First-principles data

- monoclinic Mn2Te3Se (Pm): r2SCAN+rVV10 exfoliation energy 24.0 meV Å⁻², exfoliation energy 102 meV/atom, monolayer DOS at E_F 0.40 per eV per atom, work function difference ΔΦ between the two faces of the monolayer 0.28 eV, net moment μ_net of the free-standing layer 6.19 μB per formula unit
- K3HoV2O8 (P-3m1), (0001) surface, ending in half a plane of K over O, from the bulk band edges: r²SCAN (remark: 4f levels left out) CBM depth below vacuum 2.60 eV